Computed values

We ran PBEsol on Zn₂MoTiZr₂ (space group Cmmm) and found that its mean density of states in a window of roughly ±0.4 eV centred on E_F is 0.829 states/eV per atom, its VRH shear modulus G is 49.43 GPa, its Hill-averaged Young's modulus is 131.7 GPa, its maximum zone-centre phonon frequency ω_max of the modelled cell is 268.3 cm^-1, its mixing enthalpy with respect to Cmmm Ti₃MoZn₂ and Cmmm Zr₃MoZn₂ is -0.120 meV atom⁻¹ and its Hill-averaged Poisson ratio is 0.332. We ran r2SCAN on the (110) surface of CrGdO₄ zircon (film 5.1 angstroms in thickness) and found that its magnetization M is 1.3 μB/atom. When TaZr₂C₂N (space group P3m1) is calculated with SevenNet-0 (machine-learned potential), the stiffness matrix element C44 is 141.6 GPa, the Hill-averaged Poisson ratio is 0.304, the isotropic aggregate V_P is 6.825 km/s, the transverse sound velocity v_t of the polycrystalline aggregate is 3.624 km/s and the θ_D^el is 522.7 K. When the point defect Sb_Ge (5-fold site) in NiLaGe₃ (space group I4mm) (on 1 of 15 sublattice sites) is calculated with PBEsol, the mean density of states in a window of roughly ±0.4 eV centred on E_F is 0.308 states/eV per atom. When η2-CuAl is calculated with r2SCAN, the unit-cell parameter a is 11.98 Å, the cell parameter along the b axis is 4.062 Å and the unit-cell parameter c is 6.859 Å. We ran PBEsol on Fe3NiB2 (space group Fmm2) and found that its ΔE_f is -0.3 eV per atom. When GaPtZrLi (space group F-43m) is calculated with HSE12, the CBM effective mass is 1.41 m_e. We ran LDA on KHSeO₃ (space group P-1) and found that its ΔE_f is -1.4 eV per atom. In the lab, KHSeO3 (phase not stated) shows a formation enthalpy of -1.3361 eV/atom (polycrystal, 298.15 K, solution calorimetry).